Computed values

Formula; Case; Method; Remark; Result
a-Ta2O5 slab with 4.7 surface OH per nm²; "reaction C2H5O* + H2 → EtOH + H* at a full inhibitor layer of ethanol (bound by EtOH + OH* → C2H5O* + H2O; 4.7 per nm²), A = 1.27 nm² per cell"; optB88-vdW//r2SCAN+rVV10; "r2SCAN+rVV10 missed its lab check on layers' densities and losses; one patch of a glass that a learned potential made; the slab has a lower form"; "final-state energy with products adsorbed, relative to reactants at infinite separation 1.19 eV; reaction energy from the separated reactants to the separated products 1.99 eV; desorption energy of the gaseous by-product 0.81 eV"
amorphous HfO2 with 6.7 F per nm²; reaction HfCl4 → HfCl3* + Cl*, 1.19 nm² cell; rev-vdW-DF2//r2SCAN+rVV10; "not checked against measurements; one patch of a glass that a learned potential made; the slab has a lower form"; final-state energy with products adsorbed, relative to reactants at infinite separation -1.43 eV
Cu(100) with 0.5 ML Cl in fourfold hollows, c(2×2); reaction RuO4 → RuO3(Cl)* + O* (insertion of its Ru=O into the surface's bond to Cl, with what it took from the surface in brackets, in which further bonds part too), A = 1.01 nm² per cell; RPBE//r2SCAN+rVV10; "not checked against measurements; other bonds change too"; final-state energy with products adsorbed, relative to reactants at infinite separation 1.65 eV
clean (0001) surface of ruthenium; "reaction Ru(tmm)(CO)3 → C7H5O3Ru* + H* (by C-H scission; Ru(tmm)(CO)3 = tricarbonyl(trimethylenemethane)ruthenium) at a full inhibitor layer of phenylphosphonic acid (bound by PhPO3H2 → PC6H6O3* + ½ H2; 1.9 per nm²), A = 1.57 nm² per cell"; rev-vdW-DF2//r2SCAN+rVV10; "not checked against measurements; the inhibitors move aside, over an unknown barrier"; final-state energy with products adsorbed, relative to reactants at infinite separation 0.80 eV
bare TiN(100); "reaction [C2H6N]* + Ru(cymene)(chd) → [C2H6N]Ru(cymene)* + chd (Ru(cymene)(chd) = (1,3-cyclohexadiene)(p-cymene)ruthenium) at a full inhibitor layer of bis(dimethylamino)dimethylsilane (bound by SiMe2(NMe2)2 → SiC4H12N* + C2H6N*; 1.1 per nm²), 1.78 nm² cell"; optB88-vdW//r2SCAN+rVV10; "not checked against measurements; a spectator ligand has slipped on or left its metal"; reaction energy from the separated reactants to the separated products 0.95 eV
bare Co(0001); "reaction [C5H14NSi]* + CoCp(CO)2 → C5H5* + [C5H14NSi]Co(CO)2* (CoCp(CO)2 = dicarbonyl(cyclopentadienyl)cobalt) at a full inhibitor layer of (dimethylamino)trimethylsilane (bound by SiMe3(NMe2) → SiC5H14N* + ½ H2; 2.0 per nm²), 1.47 nm² cell"; rev-vdW-DF2//r2SCAN+rVV10; not checked against measurements; final-state energy with products adsorbed, relative to reactants at infinite separation -1.11 eV
clean (111) surface of iridium; "reaction C4H9S* → C4H8 + SH* at a full inhibitor layer of butanethiol (bound by BuSH → C4H9S* + ½ H2; 5.7 per nm²), A = 1.59 nm² per cell"; optB88-vdW//r2SCAN+rVV10; r2SCAN+rVV10 missed its lab check on layers' densities and losses; "ΔE_rxn to the adsorbed products 0.77 eV; reaction energy to the separated products 1.42 eV; desorption energy of the gaseous by-product 0.65 eV"
Cu2O(100) with 5.6 bridging OH per nm² (a model of copper's native oxide), carrying the product of CoCp(CO)2 → C7H4CoO2* + H* (by C-H scission); reaction Co(CO)2(C5H4)* + H2 → Co(CO)(C5H4)(H2)* + CO (with the co-reactant's H-H bond parted), 1.43 nm² cell; optB88-vdW//r2SCAN+rVV10; "not checked against measurements; the precursor's own reaction is doubtful"; "final-state energy with products adsorbed, relative to reactants at infinite separation 0.83 eV; reaction energy from the separated reactants to the separated products 1.10 eV; reaction energy including product desorption, relative to the separated reactants, with the surface annealed 1.00 eV; desorption energy of the gaseous by-product 0.27 eV"
bare W(110); "reaction Hf(NMe2)4 → C8H23HfN4* + H* (by C-H scission; Hf(NMe2)4 = tetrakis(dimethylamido)hafnium) at a full inhibitor layer of (tert-butyl)(dimethylamino)dimethylsilane (bound by SiMe2(tBu)(NMe2) → SiC8H20N* + ½ H2; 2.0 per nm²), less one molecule per cell,, 1.48 nm² cell"; r2SCAN+rVV10; not checked against measurements; final-state energy with products adsorbed, relative to reactants at infinite separation -2.77 eV
amorphous WO3 with 4.1 OH per nm² (a model of tungsten's native oxide), carrying the product of O-H* + Mo(cht)(CO)3 → O-Mo(CO)3(cht·H)*; reaction Mo(CO)3(cht·H)* + H2 → MoH(CO)3* + cht·H2, 1.46 nm² cell; HSE06-D3(BJ)//r2SCAN+rVV10; "not checked against measurements; one patch of a glass that a learned potential made; the precursor's own reaction is doubtful"; reaction energy including product desorption, relative to the separated reactants, with the surface annealed 0.17 eV
Cl-terminated Si0.5Ge0.5(100)-(2×1) (one Cl per dimer atom); reaction Cl* + SiH3Cl → H* + SiH2Cl2, A = 1.22 nm² per cell; ωB97M-V//r2SCAN+rVV10 with a CCSD(T) cluster correction; "not checked against measurements; one random arrangement of the alloy"; "final-state energy with products adsorbed, relative to reactants at infinite separation -0.28 eV; reaction energy from the separated reactants to the separated products -0.12 eV; desorption energy of the gaseous by-product 0.16 eV"
amorphous Al2O3 with 7.2 F per nm²; "reaction [C6H6N]H* + Hf(NMe2)4 → [C6H6N]Hf(NMe2)3* + HNMe2 (Hf(NMe2)4 = tetrakis(dimethylamido)hafnium) at a full inhibitor layer of aniline (bound by aniline → aniline*; 0.9 per nm²), 1.11 nm² cell"; ωB97M-V//r2SCAN+rVV10; "not checked against measurements; one patch of a glass that a learned potential made; the slab has a lower form"; "final-state energy with products adsorbed, relative to reactants at infinite separation -1.73 eV; reaction energy from the separated reactants to the separated products -0.71 eV"